| crystal | symmetry | system | measured | method | result |
|---|---|---|---|---|---|
| Sc2Au2B3 | P-3m1 | no spin | - | r2SCAN | calculated density 9.28 g cm⁻³; E_coh 5.44 eV/atom; N(EF) 0.325 per eV per atom |
| Hg3Zr2Ti3Br10 | Cm | - | - | rev-vdW-DF2 | calculated density 5.53 g cm⁻³; formation energy with respect to competing phases 62 meV per atom |
| magnesium silicon diphosphide (MgSiP2) | Pna21 | - | MgSiP2 (chalcopyrite, I-42d): density 2.296 g/cm³ (X-ray) | r2SCAN | calculated density 2.26 g cm⁻³; formation energy with respect to competing phases -75 meV per atom; E_coh 3.81 eV/atom |
| dirubidium peroxide (Rb2O2) | Immm | - | density 3.8 g/cm³ (orthorhombic, 298 K) | r2SCAN | calculated density 3.81 g cm⁻³; formation energy with respect to competing phases -93 meV per atom; E_coh 2.92 eV/atom |